Calculated properties

compound, space group, system, theory, remark, added lattice thermal resistivity Δ(1/κ_L) at room temperature [m K/kW]
β-trisilicon tetranitride, "P6₃/m, #176", "nitrogen monovacancy (V_N), 2c (on the threefold axis) N site, charge +1, no free-carrier scattering, 1e20 defects/cm³, averaged over directions", HSE06 (partly with r2SCAN force constants) + T-matrix and Boltzmann transport, the same calculation in r2SCAN missed its lab check on dopants that give free carriers; the defect's scattering is probably a little low; this method makes the pure crystal's conductivity far too high; a lower structure may have been missed; this charge state may not be the stable one, 4.7